compound; space group; system; method; result
InGa6P7; No. 44; neutral Ga-site vacancy (V_{Ga}) (site 3 of 3), 28-atom supercell, elemental reference states; PET-OMat-S (machine-learned potential); formation energy 4.06 eV
Hf2PbC MAX phase; -; -; HSE06 hybrid DFT; computed bandgap energy 0.00 eV